Simulation summary

a Si vacancy with added 3 H near the interface of SiO2 on Si(001) (model 2), 2.7 Å into the Si from interface 1 by r²SCAN (remark: one site in one model; includes a wider rearrangement of the stack; not checked against measurements) -> binding energy (positive if bound) relative to 3 separate atoms of interstitial H 7.0 Å into the Si (Fermi level at the VBM of Si) 5.04 eV, binding energy (positive if bound) relative to 3 separate atoms of interstitial H 7.0 Å into the Si (Fermi level at mid-gap of Si) 6.11 eV, binding energy (positive if bound) relative to 3 separate atoms of interstitial H 7.0 Å into the Si (Fermi level at the CBM of Si) 5.59 eV